Calculated properties

Crystal; Case; Theory; Calculated band gap E_g [eV]; measured
CuPt-type GaInP₂(112̄0); 4.0 Å thick; HSE06@PBE; 2.6; bulk Ga0.5In0.5P (CuPt-ordered, R3m): band gap 1.85 eV (298 K, ordered alloy, smallest gap observed)